{"formula": "a-InGaZnO (In:Ga:Zn = 1:2:1)", "case": "In atom (neighbours O at 2.15, 2.16, 2.19, 2.22, 2.27 and 2.29 Å; nearest metal Ga at 2.99 Å; 7.05 Å from the defect) at an O vacancy holding one H (charge 0; as H on metal; the missing O was bonded to 1 In and 2 Ga; nearest metals Ga at 1.9 Å, Ga at 1.9 Å, Zn at 3.0 Å, Ga at 3.1 Å and Ga at 3.2 Å)", "xc": "DFT (r2SCAN)", "remark": "a learned potential made the glass; this form is never the stable one in HSE06", "l = 0 component of the spin population in the atom's PAW augmentation sphere [electrons]": 0.006, "spin-up minus spin-down p occupancy of the atom's PAW sphere [electrons]": 0.003, "spin-up minus spin-down d occupation in the atom's PAW sphere [electrons]": 0.001}
{"formula": "isolated system of one neutral scandium atom and one neutral strontium atom", "case": "zero of energy at infinitely separated atoms, lowest electronic state obtained", "xc": "scalar-relativistic MP2", "remark": "not checked against measurements; less sure, as one determinant describes the pair poorly", "interaction energy at a separation of 2 Å [eV]": 4.634, "interaction energy at a separation of 2.2 Å [eV]": 3.211, "interaction energy at a separation of 2.4 Å [eV]": 2.554, "interaction energy at a separation of 2.8 Å [eV]": 0.898}
{"formula": "cyclo[CH(SiH3)CHCHCHCH](a) → cyclo[CH(SiH2)CHCHCHCH](a) + H(a) step on a Mo3Si(110) slab with Si termination", "xc": "rev-vdW-DF2", "r(Si···H) of the scissile bond in the transition structure [Å]": 2.25, "modulus of the imaginary harmonic frequency of the transition structure on a rigid slab [cm^-1]": 425, "net Bader charge on the adsorbate in the activated complex [e]": -1.04, "zero-point energy correction to the forward activation energy [eV]": -0.07}
{"formula": "non-crystalline Al2O3 layer over a non-crystalline SiO2 underlayer", "case": "Si atom (bonded to 4 O at 1.58 to 1.71 Å; 2.6 Å from the defect's centre; 0.1 Å into the amorphous Al2O3 from the interface) at an O vacancy (charge +2; 0.5 Å into the amorphous SiO2 from the interface) in a stack", "xc": "HSE06 ΔSCF", "remark": "atoms' shifts narrowly missed their lab check; one small model of the interface; the frozen core made Si's shifts 12% too large in test molecules; includes this model's interface dipole", "Si 2p core-level shift with respect to the mean binding energy in the interior of a-SiO2 without the defect [eV]": 1.74}